DFT results

| Formula | System | Method | Remark | Adsorption-induced change in the spin magnetic moment of the ferromagnetic slab [μB per molecule] |
|---|---|---|---|---|
| clean nickel (111) surface | ordered monolayer of C6H6O (R-OH → RO* + ½ H2, R = phenyl), areal density 3.85 nm⁻², 2-molecule supercell | r2SCAN+rVV10 on rev-vdW-DF2 geometries | not checked against measurements; uncertain by about 0.2 μB; a ring has leant over, and binds through its carbons | -0.7 |